Computed values

Crystal	Space group	Case	Functional	Result
In4Al2B2Sb3As5	Amm2	-	PET-OMAD-S+D3(BJ) (machine-learned potential)	V/N 23.9 Å3/atom
LuInPF	R3m	on the lattice of LuAgPF	PBE	computed band gap 0.40 eV
hexagonal hafnium titanate (HfTiO₄)	P6₃, No. 173	-	PBEsol	V/N 26.9 Å3/atom
rhombohedral Al₂PAs	R3m, No. 160	-	r2SCAN	me* 0.32 mₑ